Q: What does PBE give for Ni2PAsS2 in P21?
A: The density of states within about 0.4 eV of the Fermi level is 0.508 states/eV per atom.

Task: estimate the r2SCAN result for a neutral oxygen vacancy (site 2 of 6) in monoclinic Mn2CaSi4O12 in C2 (simulation box of 38 atoms).
Answer: density of states within about 0.4 eV of the Fermi level 0.016 states/eV per atom, net spin moment of the cell 16 μB and largest spin moment on one atom 3.274 μB